{"formula": "amorphous indium zinc oxide with an atomic In:Zn ratio of 2:1", "case": "metal atom (of those within 4 Å) whose 1s level changes most at an O vacancy (charge +2)", "xc": "LAK ΔSCF on r2SCAN geometries", "remark": "not checked against measurements; a learned potential made the glass; some sites include a lasting rearrangement of the glass", "scatter (1σ) of the core-level Zn 2p binding-energy shift (over 11 sites where that is Zn) [eV]": 0.35}
{"formula": "F adatom on free-standing monolayer GeSe (puckered)", "xc": "rev-vdW-DF2", "remark": "a carrier spreads over the cell; one charge is never the lowest in HSE06 (negative U); its spin or shape changed in this method; such values missed their lab check", "transition level above valence band (+1/0) [eV]": -0.20, "transition level below conduction band (+1/0) [eV]": 1.38, "transition level relative to the vacuum level (+1/0) [eV]": -4.91, "transition level above valence band (0/-1) [eV]": 0.34, "transition level below conduction band (0/-1) [eV]": 0.85, "transition level relative to the vacuum level (0/-1) [eV]": -4.37}